Computed values

polar orthorhombic (Pca21) HfO2 with Gd on 3.12% of the cation sites and Nb on 3.12% of the cation sites, stress-free, one quasi-random Hf30GdNbO64 cell | HSE06 on r²SCAN+rVV10 geometries (remark: not checked against measurements; 4f levels left out) | calculated band gap (counting any defect levels) 4.63 eV
chlorinated monoclinic HfO2(-111) surface at a Cl coverage of 9.2 nm⁻², ligand transfer Cl* + Al(CH3)3 → CH3* + AlCl(CH3)2, which hands CH3 to a top Hf atom (originally bonded to 4 O and 3 Cl), 1.31 nm² surface cell | rev-vdW-DF2//r²SCAN+rVV10 (remark: not checked against measurements; includes the strain of a crowded layer) | adsorption energy before reaction (negative if bound) -0.53 eV
gaseous LuCl2⁺, singlet, cation of: lutetium dichloride | ωB97X-D3(BJ) | harmonic wavenumber (mode 1 of 3 in ascending order) 83 cm-1 | harmonic wavenumber (mode 2 of 3 in ascending order) 414 cm-1 | harmonic wavenumber (mode 3 of 3 in ascending order) 418 cm-1
LiNbO3 (lithium metaniobate) (R3c, no. 161), LiNbO3 prototype, fully relaxed shear in the (0001)[1-100] slip system | RPBE (remark: not checked against measurements) | engineering shear strain at the peak stress 10.5 %